DFT results

S for Si in the film (site 5, with 6 Ti and 2 Si as neighbours) at a contact of amorphous Ti0.50Si0.50 on Si, wide sample 4 by a tunnelling model on r2SCAN (VASP, relaxed) -> log₁₀(ρc in Ω·cm²) -9.33
C_Si at the a-Ti0.50Si0.50/Si contact (plane 3, site 1, 4 Si neighbours, wide sample 10) by a tunnelling model on r2SCAN (VASP, relaxed) -> log₁₀(ρc in Ω·cm²) -9.17
aluminum dopant replacing silicon at site 1 of atomic plane 2 (coordinated by 4 Si) at the interface between silicon and amorphous Ti0.50Si0.50, sample 6 by a tunnelling model on r2SCAN (VASP, unrelaxed) -> log₁₀(ρc in Ω·cm²) -9.02
arsenic atom replacing silicon at film site 6, with 7 titanium and 2 silicon neighbours, in wide sample 3 of an amorphous Ti0.50Si0.50 contact to silicon by a tunnelling model on r2SCAN (VASP, relaxed) -> log₁₀(ρc in Ω·cm²) -9.34
boron interstitial at site 1 (1 Co and 3 Si neighbours) in an amorphous Co0.50Si0.50 contact layer on silicon (sample 1) by a tunnelling model on HSE06 + SOC -> log₁₀(ρc in Ω·cm²) -9.05
Ga_Si at the a-Ti0.33Si0.67/Si contact (sample 2, plane 2, site 4, neighbours: 1 Ti, 4 Si) by a tunnelling model on HSE06 + SOC -> log₁₀(ρc in Ω·cm²) -9.09
Ga-on-Si substitution with 7 Ni and 2 Si neighbours in the film of the a-Ni0.50Si0.50-on-Si contact (site 10, sample 3) by a tunnelling model on r2SCAN (VASP, relaxed) -> log₁₀(ρc in Ω·cm²) -9.22
Sb_Si at the a-Co0.50Si0.50/Si contact (sample 2, plane 1, site 3, neighbours: 4 Co, 2 Si) by a tunnelling model on HSE06 + SOC -> log₁₀(ρc in Ω·cm²) -8.87
Se for Si in plane 3 (site 1, with 4 Si as neighbours) at a contact of amorphous Ti0.50Si0.50 on Si, wide sample 1 by a tunnelling model on r2SCAN (VASP, relaxed) -> log₁₀(ρc in Ω·cm²) -9.43
Sb_Ge at film site 17 of the a-Ti0.50(Si,Ge)0.50/Si0.5Ge0.5 contact (wide sample 3, neighbors: 5 Ti, 1 Ge, 3 Si) by a tunnelling model on HSE06 + SOC (our DFT code) -> log₁₀(ρc in Ω·cm²) -8.77
boron dopant replacing silicon at site 1 of atomic plane 4 (coordinated by 4 Si) at the interface between silicon and amorphous Zr0.50Si0.50, sample 3 by a tunnelling model on r2SCAN (VASP, relaxed) -> log₁₀(ρc in Ω·cm²) -9.35
B-on-Ge substitution with 5 Ni and 2 Ge neighbours in the film of the a-Ni0.50Ge0.50-on-Ge contact (site 11, sample 2) by a tunnelling model on HSE06 + SOC -> log₁₀(ρc in Ω·cm²) -9.20